compound	symmetry	case	method	remark	result
layer of atomic F on the Si-terminated tetragonal MoSi2(112) surface	-	9.7 at./nm² of F	RPBE on rescaled rev-vdW-DF2 geometries	the same calculation in rev-vdW-DF2 missed its lab check on pure metals	mean E_ads per F from HF(g) with release of ½ H2(g), negative for exothermic adsorption -0.93 eV
gaseous Pt(CO)3(py)	-	name: tricarbonyl(pyridine)platinum	binary-encounter-Bethe (BEB) theory on G0W0 levels//ωB97X-D3(BJ)	not checked against measurements	⟨σ_ion v⟩ for Maxwellian electrons at kT_e = 2 eV 1.2e-15 m³/s; ⟨σ_ion v⟩ for Maxwellian electrons at kT_e = 3 eV 7.6e-15 m³/s; ⟨σ_ion v⟩ for Maxwellian electrons at kT_e = 5 eV 4.2e-14 m³/s; ⟨σ_ion v⟩ for Maxwellian electrons at kT_e = 10 eV 2.1e-13 m³/s
single adatom of Ti at a step of type A (square microfacet) on Mg(0001)	-	-	transition-state theory on PBEsol with r²SCAN+rVV10's prefactor	the same calculation in r2SCAN+rVV10 missed its lab check on barriers; the adatom is metastable, as it's lower once it enters or rearranges the surface; the prefactor is assumed, and may be tenfold off; only a scale, as the barrier is under 3 kT	step-down rate per path via exchange with a step-edge atom at 25 °C 2e+11 s⁻¹; step-down rate per path via exchange with a step-edge atom at 100 °C 3.1e+11 s⁻¹; step-down rate per path via exchange with a step-edge atom at 250 °C 5.2e+11 s⁻¹; step-down rate per path via exchange with a step-edge atom at 400 °C 7e+11 s⁻¹
zinc-blende indium phosphide	F-43m, No. 216	O_P–Be_In, charge +2, Cs symmetry, local vibrational mode: the highest of 8 found about its light atoms, shared by the defect's Be and O	r2SCAN	-	mode kinetic energy fraction on the defect O 0.56; mode kinetic energy fraction on the defect Be 0.38; fraction of the mode's kinetic energy on a P atom 1.60 Å from the defect's O atom 0.06; angular deviation from ⟨111⟩ of the motion of the oxygen atom in the defect 16 degrees
HfSi2	Cmcm	C49 structure, axes c < a < b, in tension along [010], other stresses relaxed	r2SCAN	this method missed its lab check	ideal strength in tension (first peak of the true stress vs. strain curve) 18.7 GPa; ratio of theoretical strength to Young's modulus (σ_th/E) 0.116
Ru(0001) + 1/4 ML O (hcp hollows, 2×2)	-	band of the umbrella of CH3 bonded to O (one mode per cell) at the reacting site after the step MeOH → OMe* + H* (MeOH dissociates at a bond to H), cell area 1.0 nm²	PBEsol	such values missed their lab check in r2SCAN+rVV10; the product may have lower forms	harmonic wavenumber 1371 1/cm
niobium disilicide (NbSi2)	P6_222, No. 180	B at a vacancy trap on the Si sublattice, 7 Si and 5 Nb around the boron atom	RPBE on rescaled r²SCAN geometries	not checked against measurements	interstitial B–vacancy binding energy without zero-point correction (positive = attractive) 1.70 eV; E_b(B–vacancy) for interstitial B (positive = bound, incl. r²SCAN ZPE) 1.76 eV
O vacancy in the vicinity of the a-In2O3/a-HfO2 interface	-	distance to interface 1 = 0.6 Å, in a-In2O3, neighbors 1 × Hf, 2 × In, E_F − E_VBM(a-In2O3) = 0, μ from the O2 molecule	r2SCAN	one site in one model; not checked against measurements	defect formation energy in charge state +1 1.93 eV; defect formation energy in charge state 0 3.11 eV
platinum (Pt)	Fm-3m, No. 225	P_i, in equilibrium with PH3 and H2 at 1 bar each, compound phases excluded	RPBE on rescaled r²SCAN geometries	not checked against measurements; run without spin, though r2SCAN would give the crystal moments	base-10 logarithm of the solid solubility of phosphorus at 100 °C in atoms per matrix atom -6.5; base-10 logarithm of the solid solubility of phosphorus at 400 °C in atoms per matrix atom -3.5
bare GaN(10-10)	-	F atom (bonded to N of the surface) of reacted SF6 (split into F3S (on N), F (on N) and 2 × F (on Ga)), coverage 1.01 per nm²	HSE06 ΔSCF on r²SCAN+rVV10 geometries	not checked against measurements; other products may be lower; less sure, as electrons probably drifted into a level that the hole pulls down	F 1s XPS chemical shift referenced to the F atom bonded to S in the free SF6 molecule -4.26 eV
α-quartz SiO2	P3221	S on O's site next to Sn on Si's site, charge +1, spin 1/2, about C1 symmetry, nucleus: O with 2 Si at 1.62 to 1.63 Å, 3.02 Å from the atom with the most spin	HSE06	-	smallest-magnitude principal value of the ¹⁷O hyperfine tensor -10.3 MHz; ¹⁷O principal hyperfine coupling constant (middle by magnitude) -10.4 MHz; principal component of A(¹⁷O) with the largest absolute value -26.0 MHz; core-polarization contribution to the ¹⁷O isotropic hyperfine coupling constant 3.95 MHz
ZnTe	F-43m	interstitial Fe	DD-RSH-CAM	a lower state may be missing; spin-orbit coupling matters here, and is left out; less sure for a partly filled d or f shell; the guest may have taken a host atom's site; this method missed its lab check	(0/+) donor level above the valence band 1.71 eV; (0/+) donor level below the conduction band 1.09 eV
bare Ge(100) in the p(2×2) buckled-dimer reconstruction	-	C atom (bonded to 3 H and C; one of 3 alike) of intact adsorbed dicobalt hexacarbonyl tert-butylacetylene, adsorption density 0.78 nm⁻²	HSE06 ΔSCF on r²SCAN+rVV10 geometries	not checked against measurements; partly dissociated, with a bond stretched by over 18%	core-level C 1s binding-energy shift (relative to C bonded to 3 H and C in gaseous CCTBA) -1.58 eV
NH2NH on Rh(211) with 1.7 hfac nm⁻² preadsorbed	-	1.78 nm² cell, hfac: hexafluoroacetylacetonate	rev-vdW-DF2	the layer rearranges into a higher form than its reference, and a lower one may exist; the layer has a lower arrangement that the search missed; the search may have missed a lower arrangement of the layer	d_min(N–Rh), adsorbate N to surface Rh 2.05 angstrom; largest N-H bond length inside the adsorbate 1.05 angstrom; d(N–N) in the adsorbate 1.40 angstrom
O vacancy in the vicinity of the a-HfO2/a-La2O3 interface	-	mixed Hf/La coordination (3 Hf, 1 La), 0.4 Å inside a-HfO2 from interface 2	TASK	one site in one model; a metastable level in HSE06; not converged with the cell's size; a lower structure may be missing; the same calculation in HSE06 missed its lab check	ε(+2/+1) − E_VBM, a-La2O3 3.41 eV
amorphous In-Ga-Zn-O (In:Ga:Zn = 4:2:3)	-	O atom (bonded to 2 In and 1 Zn; 2.88 Å from the defect) at an O vacancy with one H 2.2 Å away (charge -1; as H on metal; the missing O was bonded to 1 In, 1 Ga and 2 Zn; the metals nearest to the vacant site are Zn at 1.4 Å, Ga at 1.5 Å, Zn at 2.0 Å, In at 2.4 Å and Zn at 3.4 Å)	HSE06 on r²SCAN geometries	such values missed their lab check; a learned potential made the glass; it may ionize in a larger cell; metals trap two of the electrons, and in HSE06 such forms are almost never as stable as charge +1	oxygen-17 quadrupolar coupling C_Q 4.73 MHz
perovskite CaTiO3 supercell of 8 formula units with 1 Ca replaced by Bi and another 1 by Li	-	lowest-energy configuration found, zero stress, space group Pm	r²SCAN+rVV10	not checked against measurements	avg. bond distance for Ca 2.457 angstrom; min. Ca bond length 2.295 angstrom; effective coordination number (ECoN) of Ca 7.6; largest Ca displacement magnitude u_max from ideal positions 0.34 angstrom; avg. bond distance for Bi 2.452 angstrom; min. Bi bond length 2.293 angstrom
gaseous LaCl3(CO)	-	name: carbonyltrichlorolanthanum	CCSD(T)//ωB97X-D3(BJ)	not checked against measurements	vertical IP 11.11 eV; adiabatic ionization energy (AIE) 10.08 eV; E(neutral) − E(anion) with both at the neutral equilibrium geometry 0.51 eV; adiabatic electron affinity (EA_a) 1.70 eV; anion vertical electron detachment energy (VEDE) 2.41 eV
amorphous In-Ga-Zn-O (In:Ga:Zn = 2:1:1)	-	O atom (bonded to 1 In and 2 Ga; 3.89 Å from the defect) at an O vacancy holding one H (charge -1; as H on metal; the missing O was bonded to 1 In, 1 Ga and 1 Zn; nearest metals Ga at 1.5 Å, In at 1.9 Å, Zn at 2.4 Å, Ga at 3.4 Å and Ga at 3.6 Å)	r2SCAN	not checked against measurements; a learned potential made the glass; it may ionize in a larger cell; metals trap two of the electrons, and in HSE06 such forms are almost never as stable as charge +1; without the cell's charged background, about 0.2 eV higher per unit of positive charge; with the core hole its sign may differ	initial-state chemical shift of the O 1s binding energy from its mean in the defect-free film 0.09 eV; initial-state contribution to the O 1s binding energy shift, referenced to the same atom with no defect present 0.03 eV
4H-SiC	P63mc	Be on Si's site, 4H polytype, charge 0, spin 1, on the hexagonal site of Si, about Cs symmetry, nucleus: Si with 4 C at 1.87 to 1.89 Å, 1.87 Å from the atom with the most spin, mean of 2 alike	DD-PBE0 on HSE06 geometries	the isotropic part lacks core polarization	²⁹Si a_iso 10.0 MHz; anisotropic HF interaction constant b for ²⁹Si (defined by A∥ = a + 2b) 0.20 MHz
polar orthorhombic HfO2 (space group 29) with cation-site Gd at 6.25% and compensating O vacancies on 1.56% of the O sublattice	-	(001) epitaxial film, biaxial strain of +3%, alloy modelled by one Hf30Gd2O63 SQS, spatially uniform switching by oxygen transit through the metal planes, via Pbcm	HSE06 on r²SCAN+rVV10 geometries	4f levels left out	calculated band-gap energy (at the transition state) 4.51 eV
hexagonal germanium dioxide	-	vanadium dopant on a Ge site	DD-RSH-CAM	this method missed its lab check on levels	E_ZPL (electron capture, initial charge +1) 4.33 eV; reorganisation energy λ for electron capture by a centre of charge +1 1.40 eV; mean phonon energy ħω for electron capture at q = +1 121 meV; lower-bound estimate of the Huang–Rhys parameter S for electron trapping in charge state +1 11.6; classical energy barrier to non-radiative electron capture by the defect in charge state +1 1.53 eV; luminescence band maximum for radiative capture of an electron by the defect with charge +1 2.93 eV
sapphire (alumina)	-	N_O, net spin moment: 0 μB for charge +1, 1 μB for charge 0	HSE06	the spin is unsure; a lower electronic state was found; one vibration describes it poorly; from an extrapolated curve; such barriers missed their lab check, and real ones can be far lower	classical electron-capture energy barrier from the crossing of the configuration-coordinate curves, initial charge +1 0.22 eV
monoclinic ZrO2	P21/c	Ti on Zr's site next to interstitial F, charge -2, spin 1/2, about C1 symmetry, nucleus: Ti with 7 O at 1.97 to 2.44 Å, part of the defect and with the most spin	r²SCAN on HSE06 geometries	not checked against measurements	C_Q(⁴⁷Ti) 33.2 MHz
reaction of HCl with Sn(OH)F2–OSn(OH)3 (model compound for SnO2) that cleaves the Sn–O linkage in aqueous solution	-	reactants plus 3 explicit H2O, preformed etchant complex conc. 1 M, incoming group attaches to the metal first	LC-ωPBE-D3(BJ)/SMD//B3LYP-D4	this method missed its lab check; the metal has fewer neighbors than in many solids, so may react far more easily than its film; the metal may hold too few waters; ωB97M-V's barriers on metals are below measured ones; forms with a further bridge, which can be much lower, were left out	Gibbs free energy barrier at 25 °C (largest rise from the reactants or any preceding minimum) 60.4 kJ mol⁻¹; per-bond log10 TST rate (rate in s⁻¹) for 1 M preassociated etchant at T = 25 °C 2.2
wurtzite GaN with Ca on 16.7% of the cation sites and Si on 16.7% of the cation sites	-	(0001) film at 0% biaxial strain, one quasi-random Ga32Ca8Si8N48 cell	r2SCAN	not checked against measurements	square of the thickness-mode electromechanical coupling factor k_t 1.1 %
V_O + H near the interface of a-HfO2 on a-InGaZnO4	-	2.0 angstroms inside the InGaZnO4 (amorphous) from interface 2	r2SCAN	one site in one model; the passivant doesn't stay bonded at the defect; its depth differs with its charge; this method missed its lab check	O-H bond distance, charge state +3 0.973 angstrom; harmonic wavenumber of the O-H stretching vibration for charge state +3 3637 1/cm; anharmonic O-H stretch LVM frequency, charge state +3 3452 1/cm; harmonic O–D stretching frequency, charge state +3 2647 1/cm; O-D local vibrational mode (LVM) frequency with anharmonic correction, charge state +3 2549 1/cm
Au(100) surface carrying 3.0 adsorbed iodine atoms per nm², with no termination before adsorption	-	1.34 nm² surface cell	r²SCAN+rVV10	from a provisional projection	mean ICOHP per I-Au bond, added I with 2 Au neighbors -1.55 eV; mean I-Au bond order (ICOBI) for added I bonded to 2 Au 0.29
amorphous Ga-Zn mixed oxide with a molar Ga-to-Zn ratio of 1:2	-	O atom (neighbours Zn at 1.94 Å (which has 4 O), Ga at 1.95 Å (5 O), Zn at 2.00 Å (5 O), Zn at 2.06 Å (5 O)), defect-free quenched configuration #3, spectral broadening 1 eV, measured ZnO peak used as the energy calibration standard	r²SCAN with a full core hole	such values missed their lab check; a learned potential made the glass	O K-edge XANES onset energy at σ = 0.25 Mb 532.41 eV; O K-edge XAS centroid (528–548 eV) 538.89 eV; 1st peak energy in O K-XANES (of 2 peaks) 535.0 eV; E_peak (O K-edge XAS, 2nd of 2 peaks) 540.9 eV
amorphous In-Zn mixed oxide with a molar In-to-Zn ratio of 1:1	-	In atom (neighbours O at 2.07, 2.07, 2.07 and 2.13 Å; nearest metal Zn at 3.22 Å; 2.13 Å from the defect) at an O vacancy (charge +2; the missing O was bonded to 2 In and 2 Zn; nearest metals In at 2.1 Å, In at 2.2 Å, Zn at 2.4 Å, Zn at 2.7 Å and Zn at 3.3 Å)	r2SCAN	such values missed their lab check, which had only other elements; a learned potential made the glass	QCC C_Q for In-115 -263 MHz; quadrupolar asymmetry parameter η_Q 0.82
MFM capacitor at V = 0 (film: Pca21 HfO2 (111), both electrodes: Ru (0001))	-	6 cation planes thick, hcp Ru strained to fit the film, abrupt single-domain model, polarization counted from cubic fluorite, with 1/2 F added for each outermost cation at its top interface	LDA on r²SCAN+rVV10 geometries	not checked against measurements; such voltages were far off in lab checks, mostly with the wrong sign	built-in potential at zero displacement field (top minus bottom electron barrier) 0.16 V
clean Mo(110) surface	-	band of the antisymmetric stretch of H bonded to Mo and Si (mixed with the symmetric stretch of H bonded to Mo and Si; the higher in wavenumber of 2 such; one mode per cell) at the reacting site before the step SiH2Cl* → SiH2* + Cl* (earlier: SiH2Cl2 dissociates at its bond to Cl), cell area 1.1 nm²	r²SCAN+rVV10	such values missed their lab check in r2SCAN+rVV10	harmonic wavenumber 1178 1/cm; harmonic vibrational frequency upon H-to-D isotopic substitution 845 1/cm